| compound | space group | method | result |
|---|---|---|---|
| rock salt MgS | - | QSGW with the vertex | E_g (QSGW with vertex corrections) 4.88 eV; minimum vertical gap E_g,dir at the vertex-corrected QSGW level 5.74 eV |
| CuGeNO | No. 26 | r²SCANh | theoretical direct gap E_g^dir 2.52 eV; theoretical SOC-corrected band gap 2.05 eV; calculated density 5.25 g cm⁻³; energy relative to the most stable decomposition products 83 meV per atom |
| Ag2CuPS4 | No. 82 | HSE06 with spin-orbit coupling where it matters, averaged at 300 K, over all directions | average hole effective mass (HSE06) 1.03 mₑ |
| La2MgMoO6 | No. 2 | r2SCAN | E_f -3.11 eV/atom |
| Ba2Cu5Si4 | No. 12 | r2SCAN | magnetic moment 0.00 Bohr magnetons per atom |
| AlI3O9 | No. 173 | HSE06 | theoretical bandgap energy 4.94 eV |
| Bi2Ca2Te5 | No. 164 | HSE06 | theoretical bandgap energy 1.31 eV |
| Gd2Te5 | No. 63 | r²SCAN+rVV10 | G 26 GPa; modulus of elasticity 66 GPa |